{"compound": "K6LiCu3Si2As6", "space_group": "R32", "system": "(01-12) surface", "method": "r2SCAN+rVV10", "surface energy per unit area [J/m2]": 0.57}
{"compound": "Y3SiSe2", "space_group": "I4/mmm", "system": "(001)-oriented surface", "method": "DFT (PBEsol)", "surface energy per unit area [J/m2]": 0.48}